At the DFT (r2SCAN) level, Hf2N2Po [No. 139] shows a density of 11.10 g/cm³, an energy above competing phases of 92 meV/atom, a cohesive energy of 6.34 eV/atom and a states at Fermi level of 0.17 per eV per atom. At the DFT (r2SCAN) level, a (11-20)-oriented Sc6GeS5 surface [No. 182] shows an adsorption energy of whole NH3 in r2SCAN of -1.12 eV. According to the study of a defect (r²SCAN+rVV10, against HSE06's band edges), Sb on Te's site in Cu2InGaTe2Se2 [C2] has a defect's formation energy in mid-gap, under the growth that favours it of 0.70 eV. According to r²SCAN+rVV10, CsBO2 [No. 167] has a magnetic moment of 0.00 μB per atom. At the DFT (r2SCAN) level, a (10-14)-oriented Hf2C surface [No. 166] shows a work function of 3.72 eV. According to r²SCAN+rVV10, HgNa2Cl4 [No. 227] has a magnetic moment of 0.00 μB per atom. According to DFT (r2SCAN), a (101)-oriented SnAl3MgN5 surface [No. 82] (remark: may be polar) has a surface energy of 2.39 J/m². At the DFT (r2SCAN) level, a (100)-oriented ordered In0.75Al0.25P surface [No. 215] shows a surface energy of 1.03 J/m². According to DFT (r2SCAN), Ti5ScN4 [No. 12] has a formation energy of -1.64 eV per atom. At the DFT (r2SCAN) level, a (11-3)-oriented Zr7La8SrN16 surface [No. 2] shows a work function of 1.56 eV. According to r²SCAN+D4, Lu2S3 [No. 166] has a magnetic moment of 0.00 μB per atom. According to DFT (r2SCAN), PtCo2Ge4As2 [No. 14] (remark: the magnetic order is undecided) has a largest atomic moment of 0.71 μB, a magnetisation of 0.00 T, a size of the spin polarisation at Fermi level of 0.00 % and a lead of parallel spins over the best other order of -2.6 meV per magnetic atom. According to DFT (r2SCAN), CrN2 [P63/mmc] has a magnetic moment of 0.00 μB per atom. According to DFT (r2SCAN), CaBaCs4H8 [No. 129] has an electronic permittivity by r2SCAN of 3.15. According to DFT (r2SCAN), ordered Sr0.5Ca0.5O [No. 123] has a volume of 15.6 Å³ per atom. According to r²SCAN+rVV10, FeLi2O4 [No. 227] has a bulk modulus of 84 GPa.